Relaxed structures from a DFT study of MoO2Cl2 adsorbed on Si-terminated Mo3Si(110) precovered with 17.7 Si per nm²

They can include metastable forms and reference structures, such as a clean host or a free molecule. Learned potentials proposed many of the starting structures, and made any amorphous part.

A slab (Cl2Mo49O2Si48), relaxed in rev-vdW-DF2 with the first 32 atoms held:
101
Lattice="11.9807 0 0 -3.9936 11.2955 0 0 0 25" pbc="T T F"
Si 5.99 0 6
Si 9.984 1.412 6
Si 1.997 2.824 6
Si 5.99 4.236 6
Si -1.997 5.648 6
Si 1.997 7.06 6
Si 5.99 8.472 6
Si -1.997 9.884 6
Mo 0.499 0.706 6.865
Mo 3.494 0.706 6.865
Mo -0.499 3.53 6.865
Mo 8.486 3.53 6.865
Mo 4.493 6.354 6.865
Mo 7.488 6.354 6.865
Mo 0.499 9.178 6.865
Mo 3.494 9.178 6.865
Mo 7.987 0.706 7.729
Mo 5.99 2.118 7.729
Mo 3.994 3.53 7.729
Mo 1.997 4.942 7.729
Mo 0 6.354 7.729
Mo -1.997 7.766 7.729
Mo 7.987 9.178 7.729
Mo 5.99 10.589 7.729
Mo 1.498 2.118 8.594
Mo 10.483 2.118 8.594
Mo 6.489 4.942 8.594
Mo 9.485 4.942 8.594
Mo 2.496 7.766 8.594
Mo 5.491 7.766 8.594
Mo -1.498 10.589 8.594
Mo 1.498 10.589 8.594
Si 7.975 2.829 9.435
Si -0.013 4.22 9.426
Si 0.004 0.007 9.454
Si 3.978 1.4 9.458
Si 4.01 5.65 9.485
Si 7.978 7.056 9.466
Si 0.007 8.483 9.46
Si 3.977 9.862 9.454
Mo 9.442 0.679 10.293
Mo 6.51 0.756 10.292
Mo 5.452 3.487 10.295
Mo 2.53 3.568 10.32
Mo 1.481 6.314 10.276
Mo -1.457 6.411 10.284
Mo -2.518 9.134 10.304
Mo 6.51 9.226 10.302
Mo 9.957 3.477 11.128
Mo 8.001 4.925 11.139
Mo 1.976 0.704 11.206
Mo -0.009 2.114 11.159
Mo 6.003 6.379 11.231
Mo 3.984 7.743 11.207
Mo 1.968 9.135 11.196
Mo -0.015 10.586 11.184
Mo 0.451 4.801 12.004
Mo 4.414 10.494 12.093
Mo 7.58 10.695 12.121
Mo 4.374 2.032 12.167
Mo 7.49 2.22 12.176
Mo 3.586 5.014 12.215
Mo 8.421 7.711 12.167
Mo -0.465 7.807 12.202
Si -1.93 5.714 12.634
Si 6.136 0.091 12.698
Si 5.892 4.15 12.691
Si 9.829 1.219 12.831
Si 2.014 2.932 12.782
Si 1.825 6.853 12.755
Si 6.092 8.655 12.762
Si -2.036 9.76 12.759
Si -0.822 3.268 13.509
Si 7.344 5.896 13.501
Si 0.857 9.535 13.493
Si 3.318 0.321 13.608
Si 0.51 1.151 13.637
Si 3.353 8.768 13.576
Si 8.772 3.819 13.66
Si 4.806 6.73 13.716
Si 5.748 1.917 14.271
Si 3.864 3.611 14.448
Si 8.038 9.531 14.387
Si 4.735 10.868 14.527
O 9.582 1.105 14.637
Si 0.691 4.694 14.678
Si 2.762 5.987 14.824
Si -1.137 6.237 14.822
Si 8.618 7.282 14.954
Si -0.339 8.377 15.112
Si 5.837 8.888 15.215
Si 1.705 2.567 15.346
Si 6.256 4.159 15.28
Si -1.782 10.326 15.322
Si 1.809 11.082 15.376
Mo 7.97 2.295 15.456
O 7.535 0.194 15.609
Si 6.366 6.54 15.706
Si 2.046 8.623 15.663
Cl 9.444 3.545 16.813
Cl 6.337 2.949 17.284

A slab (Cl2Mo49O2Si48, net moment 0.8 μB), relaxed in rev-vdW-DF2 with the first 32 atoms held:
101
Lattice="11.9807 0 0 -3.9936 11.2955 0 0 0 25" pbc="T T F"
Si 5.99 0 6
Si 9.984 1.412 6
Si 1.997 2.824 6
Si 5.99 4.236 6
Si -1.997 5.648 6
Si 1.997 7.06 6
Si 5.99 8.472 6
Si -1.997 9.884 6
Mo 0.499 0.706 6.865
Mo 3.494 0.706 6.865
Mo -0.499 3.53 6.865
Mo 8.486 3.53 6.865
Mo 4.493 6.354 6.865
Mo 7.488 6.354 6.865
Mo 0.499 9.178 6.865
Mo 3.494 9.178 6.865
Mo 7.987 0.706 7.729
Mo 5.99 2.118 7.729
Mo 3.994 3.53 7.729
Mo 1.997 4.942 7.729
Mo 0 6.354 7.729
Mo -1.997 7.766 7.729
Mo 7.987 9.178 7.729
Mo 5.99 10.589 7.729
Mo 1.498 2.118 8.594
Mo 10.483 2.118 8.594
Mo 6.489 4.942 8.594
Mo 9.485 4.942 8.594
Mo 2.496 7.766 8.594
Mo 5.491 7.766 8.594
Mo -1.498 10.589 8.594
Mo 1.498 10.589 8.594
Si 0.012 0.015 9.448
Si 7.979 7.035 9.445
Si 3.991 9.877 9.446
Si 3.976 1.401 9.468
Si 7.995 2.834 9.466
Si -0.013 4.22 9.456
Si 4.005 5.646 9.46
Si -0.003 8.478 9.457
Mo 6.531 0.747 10.296
Mo 9.461 0.677 10.303
Mo 5.469 3.47 10.296
Mo 2.533 3.585 10.31
Mo 1.45 6.296 10.279
Mo -1.463 6.408 10.309
Mo -2.511 9.139 10.305
Mo 6.519 9.219 10.285
Mo 3.991 7.741 11.145
Mo 1.977 9.163 11.13
Mo 1.984 0.698 11.22
Mo 0.01 2.125 11.183
Mo 9.995 3.521 11.189
Mo 7.988 4.903 11.192
Mo 5.994 6.338 11.192
Mo -0.028 10.576 11.173
Mo 8.4 7.635 12.044
Mo 0.454 4.851 12.149
Mo 4.481 10.43 12.127
Mo 7.549 10.714 12.085
Mo 4.447 2.052 12.179
Mo 3.55 5.068 12.196
Mo 7.597 2.104 12.285
Mo -0.519 7.89 12.255
Si 1.821 7.018 12.612
Si 6.065 0.069 12.687
Si 5.919 4.128 12.726
Si -1.894 5.716 12.677
Si 6.142 8.536 12.696
Si 9.952 1.27 12.772
Si 2.052 2.963 12.758
Si -2.201 9.723 12.802
Si 3.232 8.888 13.487
Si 0.662 9.71 13.519
Si 3.156 0.505 13.574
Si 7.29 5.881 13.636
Si 4.786 6.721 13.614
Si 0.612 1.197 13.681
Si -0.885 3.23 13.658
Si 8.696 3.82 13.715
Si 8.04 0.491 14.339
Si 5.932 2.14 14.383
Si 3.893 3.64 14.392
Si 2.247 5.519 14.443
Si 6.045 10.479 14.379
Si 8.127 7.914 14.628
Si -1.746 6.699 14.816
Si -3.585 10.411 14.843
Si 0.156 4.705 15.145
Si -0.079 8.268 15.171
Si 1.802 2.682 15.326
Si 6.05 4.394 15.33
Si 2.28 7.825 15.358
Si 5.652 0.124 15.637
O 5.402 9.362 15.597
Si 5.851 7.642 15.657
Si -0.643 10.647 15.655
Mo 3.775 10.43 16.443
O 2.975 8.64 16.636
Cl 9.316 0.309 17.707
Cl 6.097 0.424 17.839

A slab (Cl2Mo49O2Si48), relaxed in rev-vdW-DF2 with the first 32 atoms held:
101
Lattice="11.9807 0 0 -3.9936 11.2955 0 0 0 25" pbc="T T F"
Si 5.99 0 6
Si 9.984 1.412 6
Si 1.997 2.824 6
Si 5.99 4.236 6
Si -1.997 5.648 6
Si 1.997 7.06 6
Si 5.99 8.472 6
Si -1.997 9.884 6
Mo 0.499 0.706 6.865
Mo 3.494 0.706 6.865
Mo -0.499 3.53 6.865
Mo 8.486 3.53 6.865
Mo 4.493 6.354 6.865
Mo 7.488 6.354 6.865
Mo 0.499 9.178 6.865
Mo 3.494 9.178 6.865
Mo 7.987 0.706 7.729
Mo 5.99 2.118 7.729
Mo 3.994 3.53 7.729
Mo 1.997 4.942 7.729
Mo 0 6.354 7.729
Mo -1.997 7.766 7.729
Mo 7.987 9.178 7.729
Mo 5.99 10.589 7.729
Mo 1.498 2.118 8.594
Mo 10.483 2.118 8.594
Mo 6.489 4.942 8.594
Mo 9.485 4.942 8.594
Mo 2.496 7.766 8.594
Mo 5.491 7.766 8.594
Mo -1.498 10.589 8.594
Mo 1.498 10.589 8.594
Si 0.026 0.014 9.434
Si 3.985 1.405 9.446
Si 8 2.865 9.484
Si -0.012 4.229 9.456
Si 4.001 5.656 9.458
Si 8.001 7.04 9.477
Si -0.001 8.479 9.457
Si 3.979 9.857 9.466
Mo 9.447 0.67 10.271
Mo 6.532 0.759 10.283
Mo 5.47 3.478 10.303
Mo 2.534 3.579 10.302
Mo 1.461 6.283 10.288
Mo -1.463 6.383 10.329
Mo -2.516 9.122 10.305
Mo 6.52 9.205 10.271
Mo 0.021 2.15 11.146
Mo 6.005 6.339 11.133
Mo 2.014 0.719 11.191
Mo 10.016 3.553 11.201
Mo 3.983 7.726 11.204
Mo 1.973 9.175 11.154
Mo 0.008 10.613 11.178
Mo 8.014 4.965 11.266
Mo 7.609 10.682 12.013
Mo 4.441 2.039 12.134
Mo -0.48 7.881 12.144
Mo 4.471 10.468 12.136
Mo 7.551 2.192 12.195
Mo 0.488 4.852 12.234
Mo 3.574 4.987 12.222
Mo 8.383 7.677 12.251
Si 1.835 6.998 12.63
Si 6.115 0.107 12.716
Si 9.941 1.214 12.688
Si 2.033 2.883 12.734
Si 5.958 4.194 12.725
Si 6.079 8.596 12.682
Si -2.061 9.786 12.745
Si -1.903 5.811 12.834
Si 3.125 8.924 13.478
Si 3.252 0.406 13.633
Si 0.513 1.066 13.572
Si -0.852 3.11 13.579
Si 4.745 6.676 13.567
Si 0.696 9.65 13.564
Si 8.846 3.708 13.698
Si 7.063 6.205 13.858
Si 8.135 0.65 14.378
Si 5.869 2.062 14.406
Si 3.813 3.359 14.382
Si 2.352 5.479 14.42
Si 7.867 9.829 14.385
Si 5.456 9.96 14.654
Si 8.738 7.632 14.816
Si -0.614 8.006 14.806
Si 6.965 4.074 15.108
Si 0.486 4.278 15.082
Si 1.828 2.161 15.325
Si -1.309 5.794 15.252
Si 1.947 11.112 15.299
Si 2.042 7.761 15.354
Si -1.789 10.147 15.356
Si 4.432 8.008 15.586
Mo 7.29 6.599 16.517
O 6.798 4.709 16.622
O 5.503 7.276 16.619
Cl 9.641 5.386 17.138
Cl 8.169 8.237 17.903

A slab (Mo48Si48), relaxed in rev-vdW-DF2 with the first 32 atoms held:
96
Lattice="11.9807 0 0 -3.9936 11.2955 0 0 0 25" pbc="T T F"
Si 5.99 0 6
Si 9.984 1.412 6
Si 1.997 2.824 6
Si 5.99 4.236 6
Si -1.997 5.648 6
Si 1.997 7.06 6
Si 5.99 8.472 6
Si -1.997 9.884 6
Mo 0.499 0.706 6.865
Mo 3.494 0.706 6.865
Mo -0.499 3.53 6.865
Mo 8.486 3.53 6.865
Mo 4.493 6.354 6.865
Mo 7.488 6.354 6.865
Mo 0.499 9.178 6.865
Mo 3.494 9.178 6.865
Mo 7.987 0.706 7.729
Mo 5.99 2.118 7.729
Mo 3.994 3.53 7.729
Mo 1.997 4.942 7.729
Mo 0 6.354 7.729
Mo -1.997 7.766 7.729
Mo 7.987 9.178 7.729
Mo 5.99 10.589 7.729
Mo 1.498 2.118 8.594
Mo 10.483 2.118 8.594
Mo 6.489 4.942 8.594
Mo 9.485 4.942 8.594
Mo 2.496 7.766 8.594
Mo 5.491 7.766 8.594
Mo -1.498 10.589 8.594
Mo 1.498 10.589 8.594
Si 0.013 0.011 9.436
Si -0.004 4.23 9.441
Si 3.981 1.394 9.456
Si 7.988 2.844 9.468
Si 4.003 5.661 9.471
Si 7.987 7.052 9.466
Si 0.008 8.487 9.451
Si 3.984 9.858 9.462
Mo 9.44 0.674 10.294
Mo 6.533 0.76 10.298
Mo 5.463 3.481 10.293
Mo 2.527 3.575 10.315
Mo 1.479 6.29 10.293
Mo -1.455 6.423 10.291
Mo -2.536 9.135 10.312
Mo 6.522 9.207 10.285
Mo 0.004 2.133 11.139
Mo 10.003 3.526 11.144
Mo 1.979 9.17 11.149
Mo 1.979 0.69 11.184
Mo 8 4.952 11.172
Mo 6.006 6.335 11.181
Mo 3.978 7.728 11.241
Mo -0.011 10.58 11.185
Mo 4.408 2.025 12.105
Mo -0.477 7.844 12.146
Mo 4.453 10.461 12.116
Mo 7.572 10.693 12.066
Mo 7.522 2.222 12.24
Mo 0.504 4.847 12.182
Mo 8.428 7.736 12.25
Mo 3.568 4.986 12.254
Si -1.912 5.718 12.616
Si 6.123 0.107 12.71
Si 9.929 1.229 12.742
Si 2.01 2.848 12.726
Si 5.907 4.158 12.716
Si 1.855 7.01 12.693
Si 6.073 8.573 12.688
Si -2.037 9.774 12.766
Si 0.82 9.588 13.507
Si 3.306 0.375 13.563
Si 0.521 1.052 13.61
Si -0.783 3.137 13.578
Si 8.924 3.781 13.584
Si 3.276 8.865 13.6
Si 7.075 6.104 13.675
Si 4.743 6.621 13.701
Si 8.137 0.555 14.368
Si 5.714 1.979 14.379
Si 3.758 3.347 14.403
Si 2.137 5.269 14.385
Si 8 9.609 14.395
Si 5.513 9.885 14.638
Si -1.548 6.623 14.697
Si 7.038 3.973 14.995
Si 0.039 4.618 15.168
Si 8.239 7.399 15.244
Si -0.233 8.434 15.227
Si 1.602 2.435 15.349
Si 2.042 7.516 15.251
Si 1.966 11.08 15.296
Si -1.771 10.471 15.354
Si 4.371 7.921 15.72
